First-principles data

GaBAs2 in P-4m2 | LDA (remark: doubtful: the cell and its end members may not have kept one structure) | energy of mixing from GaAs and BAs in the F-43m structure: 190.7 meV/atom